First-principles data

evGW@r2SCAN run on C11H17NS3 in P1 finished: calculated energy gap = 6.5 eV
HSE12s run on NbMoSe5 in P21/m finished: calculated energy gap = 0.0 eV